* a-W₇₅Al₁₈Ta₇: r²SCAN (remark: a learned potential made the glass; some cells are partly ordered) harmonic lattice specific heat CV at 500 K 0.157 J/g·K, harmonic lattice specific heat CV at 600 K 0.158 J/g·K